Calculated properties

With r2SCAN meta-GGA, we obtain for NbNaB$_{4}$ (space group P6/mmm) a V$_{zz}$ at the Na nucleus of -1.15 ×10²¹ V/m², a sodium electric field gradient (EFG) asymmetry parameter of 0.00, a Na NQCC (absolute value) of 2.89 MHz, a highest NQR transition frequency for Na of 1.45 MHz, a V$_{zz}$ at the Nb nucleus of 4.68 ×10²¹ V/m² and a niobium electric field gradient (EFG) asymmetry parameter of 0.00.
Calculations on In$_{5}$Rh$_{6}$Y (space group Cmmm) with r2SCAN meta-GGA yield a V$_{zz}$ at the Y nucleus of 0.43 ×10²¹ V/m² and an yttrium electric field gradient (EFG) asymmetry parameter of 0.78.
With r2SCAN meta-GGA, we obtain for V$_{3}$TiGaSe$_{8}$ (space group R3m) a V$_{zz}$ at the Ga nucleus of 0.38 ×10²¹ V/m², a gallium electric field gradient (EFG) asymmetry parameter of 0.00, a Ga NQCC (absolute value) of 1.57 MHz, a highest NQR transition frequency for Ga of 0.783 MHz, a V$_{zz}$ at the Ti nucleus of 0.82 ×10²¹ V/m² and a titanium electric field gradient (EFG) asymmetry parameter of 0.00.
Calculations on BiInMg$_{3}$ (space group Cmcm) with r2SCAN+rVV10 yield a V$_{zz}$ at the In nucleus of -4.43 ×10²¹ V/m², an indium electric field gradient (EFG) asymmetry parameter of 0.96, an In NQCC (absolute value) of 82.7 MHz, a highest NQR transition frequency for In of 12.7 MHz, a V$_{zz}$ at the Bi nucleus of 27.7 ×10²¹ V/m² and a bismuth electric field gradient (EFG) asymmetry parameter of 0.33.
With r2SCAN+U, we obtain for FeVO$_{4}$·H$_{2}$O (space group P$\bar{1}$) a V$_{zz}$ at the Fe nucleus of 1.41 ×10²¹ V/m², an iron electric field gradient (EFG) asymmetry parameter of 0.43, a V$_{zz}$ at the V nucleus of 0.85 ×10²¹ V/m², a vanadium electric field gradient (EFG) asymmetry parameter of 0.47, a V NQCC (absolute value) of 1.06 MHz and a highest NQR transition frequency for V of 0.223 MHz.
Calculations on Ni$_{6}$Ca$_{5}$Ge$_{6}$ (space group Im$\bar{3}$m) with r2SCAN meta-GGA yield a V$_{zz}$ at the Ni nucleus of -0.09 ×10²¹ V/m², a nickel electric field gradient (EFG) asymmetry parameter of 0.00, a Ni NQCC (absolute value) of 0.336 MHz, a highest NQR transition frequency for Ni of 0.168 MHz, a V$_{zz}$ at the Ge nucleus of 0.51 ×10²¹ V/m² and a germanium electric field gradient (EFG) asymmetry parameter of 0.00.
Calculations on Pd$_{4}$ScCa$_{3}$ (space group P4/mmm) with r2SCAN meta-GGA yield a V$_{zz}$ at the Sc nucleus of 1.17 ×10²¹ V/m², a scandium electric field gradient (EFG) asymmetry parameter of 0.00, a Sc NQCC (absolute value) of 6.24 MHz and a highest NQR transition frequency for Sc of 1.34 MHz.
Calculations on Ir$_{6}$FeCr (space group P4/mmm) with r2SCAN meta-GGA yield a V$_{zz}$ at the Cr nucleus of -0.34 ×10²¹ V/m², a chromium electric field gradient (EFG) asymmetry parameter of 0.00, a Cr NQCC (absolute value) of 1.24 MHz, a highest NQR transition frequency for Cr of 0.621 MHz, a V$_{zz}$ at the Fe nucleus of -0.89 ×10²¹ V/m² and an iron electric field gradient (EFG) asymmetry parameter of 0.00.
Calculations on C$_{24}$H$_{28}$O$_{11}$S$_{2}$ (space group C2) with r2SCAN+rVV10 yield a V$_{zz}$ at the S nucleus of 7.13 ×10²¹ V/m², a sulfur electric field gradient (EFG) asymmetry parameter of 0.06, a S NQCC (absolute value) of 12.0 MHz and a highest NQR transition frequency for S of 5.98 MHz.
Calculations on RhAg$_{3}$F$_{6}$ (space group P2$_{1}$/c) with r2SCAN meta-GGA yield a V$_{zz}$ at the Rh nucleus of -0.87 ×10²¹ V/m² and a rhodium electric field gradient (EFG) asymmetry parameter of 0.69.
With r2SCAN meta-GGA, we obtain for ZnCu$_{2}$Ni$_{5}$ (space group I4/mmm) a V$_{zz}$ at the Cu nucleus of -0.45 ×10²¹ V/m², a copper electric field gradient (EFG) asymmetry parameter of 0.00, a Cu NQCC (absolute value) of 2.39 MHz, a highest NQR transition frequency for Cu of 1.19 MHz, a V$_{zz}$ at the Zn nucleus of -0.53 ×10²¹ V/m² and a zinc electric field gradient (EFG) asymmetry parameter of 0.00.
With r2SCAN meta-GGA, we obtain for Sr2MgGe2O7 (space group P-421m) a V$_{zz}$ at the Sr nucleus of -6.58 ×10²¹ V/m², a strontium electric field gradient (EFG) asymmetry parameter of 0.13, a Sr NQCC (absolute value) of 48.5 MHz, a highest NQR transition frequency for Sr of 8.08 MHz, a V$_{zz}$ at the Mg nucleus of 0.80 ×10²¹ V/m² and a magnesium electric field gradient (EFG) asymmetry parameter of 0.00.